DFT results

According to r2SCAN, an O atom (bonded to 1 Ga and 3 Zn; 2.96 Å from the defect) at an O vacancy (charge 0; the missing O was bonded to 1 Ga and 3 Zn; nearest metals Zn at 1.7 Å, Zn at 1.8 Å, Zn at 1.9 Å, Ga at 3.0 Å and Zn at 3.2 Å) in a-GaZnO (Ga:Zn = 1:2) (remark: not checked against measurements; a learned potential made the glass; includes a lasting rearrangement of the glass; with the core hole its sign may differ) has an O 1s XPS binding energy shift (initial-state approximation) referenced to the mean of all O sites in the defect-free film of 0.08 eV and a defect-induced initial-state shift in the O 1s binding energy of the same atom of -0.06 eV. According to r2SCAN, an O atom (bonded to 1 In and 3 Zn; 3.13 Å from the defect) at an O vacancy holding one H (charge -1; as H on metal; the missing O was bonded to 1 In and 3 Zn; nearest metals Zn at 1.5 Å, Zn at 1.9 Å, In at 2.2 Å, Zn at 2.7 Å and Zn at 2.9 Å) in a-InZnO (In:Zn = 1:3) (remark: not checked against measurements; a learned potential made the glass; it may ionize in a larger cell; metals trap two of the electrons, and in HSE06 such forms are almost never as stable as charge +1; without the cell's charged background, about 0.2 eV higher per unit of positive charge; with the core hole its sign may differ) has an O 1s XPS binding energy shift (initial-state approximation) referenced to the mean of all O sites in the defect-free film of -0.18 eV and a defect-induced initial-state shift in the O 1s binding energy of the same atom of 0.03 eV.